Simulation summary

VW$_{3}$Ge$_{2}$Si$_{6}$ (C2/m)
functional: DFT-r2SCAN
electronic DOS in a window of about ±0.4 eV centered on the Fermi energy: 0.240 states/eV per atom

AgAl$_{6}$ (R$\bar{3}$)
functional: DFT-PBE
electronic DOS in a window of about ±0.4 eV centered on the Fermi energy: 0.377 states/eV per atom